First-principles data

hexagonal HfAl₂ in P6/mmm / r2SCAN / compression modulus 120 GPa
trigonal Ta₆CN₂ in P312 / r2SCAN / compression modulus 297 GPa
trigonal ScTiBe₄ in P3̄m1 / r2SCAN / compression modulus 105 GPa
thortveitite-type In₂Si₂O₇ / r2SCAN / compression modulus 171 GPa
hexagonal WRe₂OsN in P6₃mc / r2SCAN / compression modulus 400 GPa
CePt in Cmcm / PBE / compression modulus 95 GPa
orthorhombic Sc₂Ni₂CuSi₅ in Ibam / r2SCAN / compression modulus 144 GPa
hexagonal KNb₃Te₆ in P6̄2m / r²SCAN+rVV10 / compression modulus 25 GPa